First-principles data

Within rev-vdW-DF2, CoNiSiV (I-4m2) (at p = 16 GPa) is found to have an average Fermi velocity of 1.943 10⁵ m/s.